crystal	symmetry	case	theory	result
PtPd3P	C2/m	-	hybrid DFT (HSE06)	D(E) averaged from about 0.4 eV below to about 0.4 eV above E_F 0.304 states/eV per atom
MgHfZr6	P4/mmm	-	DFT-PBEsol	D(E) averaged from about 0.4 eV below to about 0.4 eV above E_F 1.188 states/eV per atom
Hf3Zr4CN6	P1	neutral V_Zr (site 1 of 4), periodic cell with 28 atoms	DFT (r2SCAN)	D(E) averaged from about 0.4 eV below to about 0.4 eV above E_F 0.247 states/eV per atom
BaSrPt8B2	P6/mmm	neutral Pt_B, periodic cell with 36 atoms	DFT (r2SCAN)	D(E) averaged from about 0.4 eV below to about 0.4 eV above E_F 0.500 states/eV per atom
Ba2GaSi3	Fmmm	neutral Ga_i, periodic cell with 24 atoms	WC	D(E) averaged from about 0.4 eV below to about 0.4 eV above E_F 0.528 states/eV per atom
Zr2Zn3In3	Pmmm	Hf_Zr, 1 in every 8 substituted	DFT (LDA)	D(E) averaged from about 0.4 eV below to about 0.4 eV above E_F 0.291 states/eV per atom
Mn3Fe2Si3	P63/mcm	-	DFT (r2SCAN)	D(E) averaged from about 0.4 eV below to about 0.4 eV above E_F 0.542 states/eV per atom; spin polarisation of the electronic states near the Fermi level -38.45 %; maximum site-projected spin moment 2.957 μB
SrPd4Al8	C2/m	-	DFT-PBEsol	D(E) averaged from about 0.4 eV below to about 0.4 eV above E_F 0.293 states/eV per atom
Cr5MnSi2	P-4m2	neutral Si_Cr (site 2 of 2), periodic cell with 32 atoms	WC	D(E) averaged from about 0.4 eV below to about 0.4 eV above E_F 0.782 states/eV per atom
Ca2Pt3PdZn4	P-4m2	Au_Zn (site 2 of 3), 1 in every 16 substituted	r2SCAN+D3(BJ)	D(E) averaged from about 0.4 eV below to about 0.4 eV above E_F 0.290 states/eV per atom
YWC2	Pnma	Si_C (next to 2 W), 1 in every 16 substituted	hybrid DFT (HSE06)	D(E) averaged from about 0.4 eV below to about 0.4 eV above E_F 0.245 states/eV per atom
Ag4Ga4TeSSe6	P1	-	DFT (LDA)	D(E) averaged from about 0.4 eV below to about 0.4 eV above E_F 0.187 states/eV per atom
TaWSi4	C2/m	neutral V_Ta, periodic cell with 36 atoms	BLYP	D(E) averaged from about 0.4 eV below to about 0.4 eV above E_F 0.306 states/eV per atom
IrAl3	P63/mmc	Pd substituting for Ir, 25% Pd	DFT (LDA)	D(E) averaged from about 0.4 eV below to about 0.4 eV above E_F 0.270 states/eV per atom
Ca6Au5Cu	C2/m	-	SCAN+rVV10	D(E) averaged from about 0.4 eV below to about 0.4 eV above E_F 0.622 states/eV per atom
Y4Ga2SnGe3	Cm	-	HSEsol	D(E) averaged from about 0.4 eV below to about 0.4 eV above E_F 0.388 states/eV per atom; mixing energy relative to Y2GaGe2 and Y2GaSn2 in the Immm structure 18.77 meV atom⁻¹